{"formula": "H adsorbed on clean Mo(100), coverage 1.3 nm⁻²", "case": "in-plane supercell area: 0.79 nm2", "xc": "r²SCAN+rVV10", "remark": "from a provisional projection; r2SCAN+rVV10's magnetism here may be an artefact", "mean ICOHP of the intact back bonds to Mo before the modification (surface Mo bonded to 1 H of the added atoms) [eV]": -2.18, "mean ICOHP of the intact back bonds to Mo after the modification (surface Mo bonded to 1 H of the added atoms) [eV]": -1.92}